First-principles data

[r2SCAN+D3(BJ)-ATM+SOC] In6P3AsSb2 in P3m1: enthalpy of formation = -0.27 eV per atom
[DFT-LDA] Ba2Sr2AsSbBr2 in P2/m (remark: doubtful: it includes the strain energy of another functional's geometry): enthalpy of formation = -1.63 eV per atom